Calculated properties

[HISS] rutile stannic oxide, bismuth incorporated on the tin sublattice, total spin moment of 0 μB in the +1 charge state and 1 μB in the 0 charge state (remark: this method missed its lab check): ε(+/0) − Ev = 3.06 eV, Ec − ε(+/0) = 0.99 eV